Computed values

| crystal | space group | theory | result |
|---|---|---|---|
| Cs3NpO4(OH)2·3H2O | C2/c | DFT (r2SCAN) | nearest neighbours (O–H) 0.97 Å; nearest neighbours (Np–O) 1.87 Å; nearest neighbours (Cs–O) 3.06 Å |
| Rb2KNpF6 | P21/c | DFT (r2SCAN) | nearest neighbours (Np–F) 2.31 Å; nearest neighbours (K–F) 2.60 Å; nearest neighbours (Rb–F) 2.80 Å |
| Ba2Pt4In3 | Cmce | DFT (r2SCAN) | nearest neighbours (Pt–In) 2.77 Å; nearest neighbours (Ba–Pt) 3.08 Å |
| Sr2MgRh2 | Immm | DFT (r2SCAN) | nearest neighbours (Mg–Rh) 2.68 Å; nearest neighbours (Sr–Rh) 3.14 Å |
| CsCuVCl6 | C2 | r2SCAN+U+rVV10 | nearest neighbours (Cu–Cl) 2.29 Å; nearest neighbours (V–Cl) 2.30 Å; nearest neighbours (Cs–Cl) 3.38 Å |
| TlNiAsO4 | R-3 | r2SCAN+U | nearest neighbours (As–O) 1.67 Å; nearest neighbours (Ni–O) 2.06 Å; nearest neighbours (Tl–O) 2.89 Å |
| Y2Pt3In5 | Cmc21 | DFT (r2SCAN) | nearest neighbours (Pt–In) 2.72 Å; nearest neighbours (Y–Pt) 2.90 Å |
| Cs2Cu3ZnF12 | R-3m | DFT (r2SCAN) | nearest neighbours (Cu–F) 1.88 Å; nearest neighbours (Zn–F) 2.01 Å; nearest neighbours (Cs–F) 3.11 Å |